Simulation summary

KZrO₃ in C2/m, #12 | MACE-MPA-0 (machine-learned potential) | bulk modulus B: 94 GPa
In₃Ga₂AlN₆ in P3m1, #156 | PET-MAD-S 1.6 (machine-learned potential) | ΔEf: -0.47 eV/atom
Al₂In₂AsBi₃ in Pmm2, #25 | PBEsol+D3(BJ) (remark: doubtful: it includes the strain energy of another functional's geometry) | alloy formation enthalpy from the Pmm2 parent compounds Al₄AsBi₃ and In₄AsBi₃: 3.705 meV atom⁻¹
MgCdZnSe₂S in P1, #1 | DFT-r2SCAN | mean nearest-neighbour (NN) distance of sulfur for a coordination number of 4: 2.462 Å
WRh₂ in Immm, #71, at the lattice parameters of WCo₂ | PBEsol+SOC | density of states within about 0.2 eV of the Fermi energy: 0.782 states/eV per atom
MgCdZn₃Te₅ in R3m, #160 | mBJ | calculated min. direct gap: 2.132 eV
Sn₂Ge₃ in C2/m, #12 | DFT-PBEsol (remark: metallic, and in good metals electrons carry most of the heat; the lattice part leaves out scattering by electrons, so may be too high) | lowest optical phonon frequency at Γ (imaginary shown as negative): 46.51 1/cm | average lattice thermal conductivity at 300 K: 13.31 W m-1 K-1 | isotropic average of the lattice thermal conductivity tensor at 300 K in the absence of isotopic disorder: 13.97 W m-1 K-1
MgAs₂O₆ in C2/m, #12 | mBJ | calculated band gap: 4.59 eV
NaAg4Br5 in I4/mmm, -1.6% biaxial strain in the (001) plane | DFT-PBEsol | lowest optical phonon frequency at Γ (imaginary shown as negative): 19.36 1/cm
Fr₂K₂OI₂ in I4/mmm, #139 | optPBE-vdW | lowest optical phonon frequency at Γ (imaginary shown as negative): 26.09 1/cm
matlockite-type gadolinium oxychloride | DFT-HSE06 | lowest optical phonon frequency at Γ (imaginary shown as negative): -192.1 1/cm
RbKAuBi in P2₁/m, #11 | r2SCAN+D4 (remark: doubtful) | mean high-frequency relative permittivity: 7.608 | n∞ (orientational average): 2.758
InAlSe₃ in C2/m, #12, P = 1.5 GPa | DFT (LDA) | calculated band gap: 0.68 eV
K2RuO2Cl4 in I4/mmm | MACE-MPA-0 (machine-learned potential) | elastic stiffness constant C44: 3.53 GPa | polycrystalline Poisson's ratio ν (Hill average): 0.296 | longitudinal acoustic velocity (polycrystalline average): 2.847 km s⁻¹ | transverse sound velocity vt of the polycrystalline aggregate: 1.532 km s⁻¹ | Debye characteristic temperature from elastic data: 167.7 K
SrMgAg2Si2 in P-3m1 | DFT-r2SCAN | phonon-induced electrical resistivity parallel to the basal plane at 300 K: 18.26 micro-ohm cm | phonon-limited resistivity along the c axis at 300 K: 36.57 micro-ohm cm | electron-phonon interaction constant lambda: 0.442 | mean free path of electrons at 300 K: 7.949 nm
Zr3Pd2PtZn3In3 in Imm2 | BEEF-vdW (remark: doubtful: it includes the strain energy of another functional's geometry) | alloy formation enthalpy from the F4̄3m parent compounds ZrPtZnIn and ZrPdZnIn: -1.675 meV atom⁻¹
MgTiZn in P4/nmm, #129, at the lattice parameters of MgHfZn | DFT-r2SCAN | lowest optical phonon frequency at Γ (imaginary shown as negative): 95.23 1/cm
PtCuAgSb in F4̄3m, #216 | DFT-HSE06 | density of states within about 0.2 eV of the Fermi energy: 0.246 states/eV per atom | mean magnitude of the group velocity on the Fermi surface: 9.427 10⁵ m/s
Mg₃BeN₂O in P4/mmm, #123 | DFT-PBEsol | n∞ (orientational average): 2.188
Mo₄Ru₃Al in P4/mmm, #123 | PET-OMAD-S (machine-learned potential) | average volume per atom: 14.5 Å³/atom
BaCoIrO₆ in P312, #149 | DFT-PBEsol | ΔEf: -1.40 eV/atom
Nb3In in Cmmm | rev-vdW-DF2 (remark: doubtful) | mean magnitude of the group velocity on the Fermi surface: 4.356 10⁵ m/s
Cd4MgBeS2Se4 in Cm | DFT-HSE06 | theoretical density: 4.741 g/cm3 | ⟨dNN⟩: 2.434 Å | unit-cell parameter a: 21.49 Å | cell length b: 4.131 Å | cell parameter along the c axis: 7.212 Å | conventional unit-cell parameter β: 109.2 deg
Zn₇S₅Te₂ in R3m, #160 | DFT-PBEsol | shear modulus (VRH average): 30.37 GPa | Hill Young's modulus EH: 79.13 GPa | elastic stiffness constant C11: 114.4 GPa | elastic stiffness constant C12: 44.39 GPa | elastic stiffness constant C13: 39.21 GPa